Calculated properties

the Co<sub>5</sub>Pt<sub>2</sub> (112) surface [C2/m] was studied in RPBE (remark: on (112), next to Co and Pt), where its E<sub>ads</sub>(dissociated O<sub>2</sub>, adjacent fragments, RPBE) equals -3.85 eV.

Within r2SCAN meta-GGA, Ag4Hg4V3O12(AsO4) [C2] is found to have an atomic volume of 14.5 Å^3/atom.

Within r2SCAN+rVV10, the (331) surface of LiPt2Al [Fm-3m] is found to have a work function Φ of 4.25 eV.

Sc<sub>2</sub>Mo<sub>3</sub>O<sub>12</sub> [Pbcn] was studied in r2SCAN meta-GGA, where its self-trapped hole (STH) binding energy equals 0.62 eV and its self-trapped hole (STH) level above E<sub>v</sub> equals 1.59 eV.

YSb(BF4)2F6 [C2221] was studied in r2SCAN meta-GGA, where its computed lowest direct bandgap equals 6.13 eV.

Within r2SCAN meta-GGA, Sr<sub>4</sub>La<sub>2</sub>Bi<sub>2</sub>Zn<sub>3</sub>NiTa<sub>4</sub>O<sub>24</sub> [P-1] (remark: the magnetic order is undecided) is found to have a largest atomic magnetic moment of 1.66 Bohr magnetons, a spontaneous magnetization of 0.05 T and a ferromagnetic stabilization energy relative to the lowest competing magnetic order of 0.0 meV per magnetic atom.

Within r2SCAN+rVV10, Bi31TcAs16TeS31 [Pm] is found to have a density ρ of 7.17 g/cm^3, an energy relative to competing phases of 48 meV per atom, an atomisation energy per atom of 3.18 eV atom⁻¹ and an electronic DOS g(E<sub>F</sub>) of 0.00 per eV per atom.

Fe6O7 [P1] was studied in r2SCAN+U+rVV10, where its density ρ equals 5.30 g/cm^3 and its energy relative to competing phases equals 74 meV per atom.

The (001) surface of Ba3AgCdS3F3 [Pmm2] was studied in r2SCAN meta-GGA, where its surface energy equals 0.51 J/m^2.

the AgAu<sub>6</sub>Sc<sub>7</sub>O<sub>14</sub> (2-310) surface [P-1] was studied in r2SCAN meta-GGA, where its surface energy equals 0.82 J/m^2.

Sc<sub>3</sub>InO<sub>6</sub> [R3] was studied in r2SCAN meta-GGA, where its ε(0) equals 17.0.

Within HSE06+D3, P<sub>2</sub>O<sub>3</sub> [P-1] is found to have a ΔE<sub>f</sub> of -1.70 eV atom⁻¹. Experimentally, P4O6 (P21/m) has a formation enthalpy of -1640 kJ/mol, or -1.7 eV/atom (298 K, relative to white phosphorus).

Bi<sub>3</sub>Sb<sub>2</sub>S<sub>2</sub> [R-3m] was studied in r2SCAN+rVV10, where its magnetization M equals 0.00 μB per atom.

Within r2SCAN meta-GGA, Co<sub>2</sub>SiP<sub>5</sub> [C2/m] is found to have a density ρ of 4.32 g/cm^3, an energy relative to competing phases of 95 meV per atom, an atomisation energy per atom of 4.26 eV atom⁻¹ and an electronic DOS g(E<sub>F</sub>) of 0.16 per eV per atom.

SrB<sub>2</sub>S<sub>4</sub> [P2<sub>1</sub>/c] was studied in r2SCAN meta-GGA, where its ΔE<sub>f</sub> equals -1.10 eV atom⁻¹.

the WBS<sub>4</sub> (001) surface [P1] was studied in HSE06, as a correction to r2SCAN+rVV10, where its ionisation energy calculated with HSE06 equals 5.92 eV and its electron affinity (EA) from the HSE06 hybrid functional equals 3.43 eV.

Within r2SCAN meta-GGA, V<sub>3</sub>Cr<sub>3</sub>C [Fd-3m] is found to have a density ρ of 6.65 g/cm^3, an energy relative to competing phases of 148 meV per atom, an atomisation energy per atom of 4.66 eV atom⁻¹ and an electronic DOS g(E<sub>F</sub>) of 0.24 per eV per atom.

Within r2SCAN meta-GGA, gamma-CuBr is found to have a magnetization M of 0.00 μB per atom.

Within r2SCAN meta-GGA, CaYO<sub>2</sub> [R-3m] is found to have a density ρ of 4.00 g/cm^3, an energy relative to competing phases of 106 meV per atom and an atomisation energy per atom of 6.09 eV atom⁻¹.

Nd<sub>2</sub>Si<sub>3</sub>O<sub>9</sub> [P6<sub>3</sub>/mcm] was studied in HSE06 hybrid DFT (remark: without spin-orbit coupling), where its min[E<sub>CB2</sub>(k) − E<sub>CB1</sub>(k)] for k near the CBM (HSE06, up to 5 eV) equals 0.25 eV.

GdSc<sub>22</sub>TiTe<sub>12</sub>S<sub>24</sub> [Pm] was studied in r2SCAN+rVV10, where its B<sub>0</sub> equals 56 GPa.

Within DFT (r2SCAN), NiAlO(AsO4) [C2/c] (start: r²SCAN) is found to have an E<sub>g</sub> (r2SCAN starting point of G0W0) of 2.68 eV.

Within r2SCANh, CuVO<sub>4</sub> [C2/c] is found to have a ΔE<sub>f</sub> of -1.61 eV atom⁻¹.

the Cs<sub>2</sub>La<sub>6</sub>Te<sub>9</sub> (0001) surface [P6<sub>3</sub>/mcm] was studied in r2SCAN+rVV10, where its surface energy equals 0.26 J/m^2.